Computed values

P63/mmc Zr3Al3C5(0001) on Pm-3m Mg3NF3(100)
functional: r2SCAN+rVV10
shortest nearest-neighbor distance across the interface: 2.00 angstrom
interface dipole potential: 0.552 eV